First-principles data

## α-Zn2P2O7 (space group C2/c)
r2SCAN meta-GGA results
net spin moment: 0.00 Bohr magnetons per atom

## ScMoN (space group P4/nmm)
r2SCAN meta-GGA results
net spin moment: 0.00 Bohr magnetons per atom